Calculated properties

| compound | method | theoretical energy gap [eV] |
|---|---|---|
| double perovskite NiMnSc2O6 | r2SCAN+U | 2.14 |